A film, in (001) orientation, of NbC (thickness ~11 Å, Ta replacing the outermost Nb atoms) was studied in MS2, where its calculated band gap equals 0.0 eV.
A freestanding sheet of tungstenite (WS2) (P6_3/mmc) (2L) was studied in HSE06@PBE, where its calculated smallest direct gap equals 2.380 eV. Experiment gives bulk WS2 (P63/mmc) a smallest direct gap of 2.0 eV (300 K, A exciton transition energy, exciton binding not added).
PbSnSe2 (P4/mmm) was studied in PBE, where its volume equals 29 Å³ per atom.
Within HSE06@PBE, AlGaS3(001) (C2/m) (20.3 Å thick) is found to have an ionization energy of 7.2 eV.